Simulation summary

1. Co₂WGa (Fm3̄m): r²SCAN D_calc 12.24 g/cm³, formation energy with respect to competing phases 74 meV atom⁻¹, cohesive energy per atom 5.09 eV atom⁻¹, density of states at the Fermi energy 0.43 per eV per atom
2. Na₄GeNb₂TeO₁₂ (C2): r²SCAN D_calc 4.19 g/cm³, cohesive energy per atom 4.99 eV atom⁻¹
3. Mn₂Co₃As (P3̄m1): r²SCAN D_calc 8.57 g/cm³, formation energy with respect to competing phases 36 meV atom⁻¹, cohesive energy per atom 4.12 eV atom⁻¹, density of states at the Fermi energy 0.31 per eV per atom
4. LiMgNiZn3 (P63mc): HSE D_calc 5.23 g/cm³, formation energy with respect to competing phases 39 meV atom⁻¹
5. KBe₄P₃ (P4/mmm): r²SCAN D_calc 2.22 g/cm³, formation energy with respect to competing phases -45 meV atom⁻¹, cohesive energy per atom 3.76 eV atom⁻¹
6. Al₂SnS₄ (Cccm): r2SCAN+rVV10 D_calc 3.20 g/cm³, cohesive energy per atom 4.34 eV atom⁻¹
7. LuYAl₂O₆ (P2₁/m): r²SCAN D_calc 6.83 g/cm³, formation energy with respect to competing phases 8 meV atom⁻¹, cohesive energy per atom 6.87 eV atom⁻¹
8. Sr₃Ge₂Si₂Te (I4̄2m): r2SCAN+rVV10 D_calc 4.29 g/cm³, formation energy with respect to competing phases 62 meV atom⁻¹, cohesive energy per atom 4.10 eV atom⁻¹
9. ordered Hf₀.₅Zr₀.₅Se₂ (Pmc2₁): r2SCAN+rVV10 D_calc 6.29 g/cm³, formation energy with respect to competing phases 6 meV atom⁻¹, cohesive energy per atom 5.46 eV atom⁻¹
10. Rb2CaZn2Si2H10 (P-1): r²SCAN D_calc 2.32 g/cm³, formation energy with respect to competing phases 36 meV atom⁻¹, cohesive energy per atom 2.54 eV atom⁻¹
11. Cs₂Zn₁₃Al₂ (P321): r2SCAN+rVV10 D_calc 5.17 g/cm³, cohesive energy per atom 1.80 eV atom⁻¹, density of states at the Fermi energy 0.312 per eV per atom
12. LiGdCu₈Sb₆F₄₈ (R3̄): r²SCAN D_calc 4.42 g/cm³, formation energy with respect to competing phases 67 meV atom⁻¹, cohesive energy per atom 3.79 eV atom⁻¹
13. TiMo2Au (P4/nmm): r²SCAN D_calc 11.29 g/cm³, formation energy with respect to competing phases 3 meV atom⁻¹, cohesive energy per atom 5.11 eV atom⁻¹, density of states at the Fermi energy 0.37 per eV per atom
14. RuZn₃ (P6₃/mmc): r²SCAN D_calc 9.21 g/cm³, cohesive energy per atom 2.81 eV atom⁻¹, density of states at the Fermi energy 0.388 per eV per atom
15. B2 MgPd: r²SCAN D_calc 6.91 g/cm³, formation energy with respect to competing phases -78 meV atom⁻¹, cohesive energy per atom 3.62 eV atom⁻¹, density of states at the Fermi energy 0.40 per eV per atom
16. ZnBeTe₂ (Pna2₁): r²SCAN D_calc 5.37 g/cm³, formation energy with respect to competing phases 11 meV atom⁻¹, cohesive energy per atom 2.95 eV atom⁻¹
17. In₂GaN₃ (Cm): r²SCAN D_calc 6.73 g/cm³, formation energy with respect to competing phases 22 meV atom⁻¹, cohesive energy per atom 3.93 eV atom⁻¹
18. Ni₃AsTe₂ (P6₃/mmc): r²SCAN D_calc 7.48 g/cm³, formation energy with respect to competing phases 69 meV atom⁻¹, cohesive energy per atom 3.74 eV atom⁻¹, density of states at the Fermi energy 0.62 per eV per atom
19. ZnWN₂ (P6₃mc): r²SCAN D_calc 10.96 g/cm³, formation energy with respect to competing phases 26 meV atom⁻¹, cohesive energy per atom 5.18 eV atom⁻¹
20. Ra₂ZnTeO₆ (Fm3̄m): r²SCAN D_calc 8.67 g/cm³, formation energy with respect to competing phases -6 meV atom⁻¹, cohesive energy per atom 4.47 eV atom⁻¹
21. Y₁₃Hf₁₆N₃₀ (P3̄m1): r²SCAN D_calc 9.75 g/cm³, formation energy with respect to competing phases 25 meV atom⁻¹, cohesive energy per atom 7.02 eV atom⁻¹, density of states at the Fermi energy 0.19 per eV per atom
22. Dy₂Mg₂NiCuBi₄ (R3m): HSE06+D3 D_calc 9.44 g/cm³, formation energy with respect to competing phases 34 meV atom⁻¹
23. MnTi2O6 (Pbcn): r2SCAN+U D_calc 4.60 g/cm³, formation energy with respect to competing phases 22 meV atom⁻¹
24. Nb₃Pd₂Pt₆Au (C2/m): r²SCAN D_calc 16.27 g/cm³, formation energy with respect to competing phases 54 meV atom⁻¹, cohesive energy per atom 6.01 eV atom⁻¹, density of states at the Fermi energy 0.60 per eV per atom